harmonic transition-state theory on r2SCAN+rVV10//rev-vdW-DF2 run on CH₂NH* fragmentation step giving CH₂* + NH* on an Rh(111) slab (remark: the same calculation in rev-vdW-DF2 missed its lab check on barriers; the slab's lower magnetic state isn't used) finished: log10 kf(200 °C) in s⁻¹ = 0.0, log10 kf(300 °C) in s⁻¹ = 2.5, log10 kf(400 °C) in s⁻¹ = 4.2, common logarithm of the rate constant of the back reaction in s⁻¹ per site, at 300 °C and unit coverages = -2.3, log₁₀ of the surface reaction probability per collision from the gas phase at 300 °C = 0.0
harmonic transition-state theory on r2SCAN+rVV10//rev-vdW-DF2 run on Al(CH₃)ClI* → AlClI* + CH₃* on Al-terminated Al₃Ta(110) (remark: the same calculation in rev-vdW-DF2 missed its lab check on barriers; the saddle has no imaginary mode on a rigid slab) finished: log10 kf(200 °C) in s⁻¹ = 4.7, log10 kf(300 °C) in s⁻¹ = 6.1, log10 kf(400 °C) in s⁻¹ = 7.0, common logarithm of the rate constant of the back reaction in s⁻¹ per site, at 300 °C and unit coverages = 11.0, log₁₀ of the surface reaction probability per collision from the gas phase at 300 °C = 0.0
harmonic transition-state theory on RPBE//rev-vdW-DF2 run on the reaction CNH2* → CNH* + H* on Si-terminated tetragonal MoSi2(112) finished: log10 kf(200 °C) in s⁻¹ = 1.9, log10 kf(300 °C) in s⁻¹ = 3.8, log10 kf(400 °C) in s⁻¹ = 5.2, common logarithm of the rate constant of the back reaction in s⁻¹ per site, at 300 °C and unit coverages = 3.8
harmonic transition-state theory on RPBE//rev-vdW-DF2 run on the reaction CH2C(O)CHC(C)O* → CH2C(CH)O* + CCO* on Ru(0001) finished: log10 kf(200 °C) in s⁻¹ = 7.9, log10 kf(300 °C) in s⁻¹ = 9.1, log10 kf(400 °C) in s⁻¹ = 9.9, common logarithm of the rate constant of the back reaction in s⁻¹ per site, at 300 °C and unit coverages = 4.4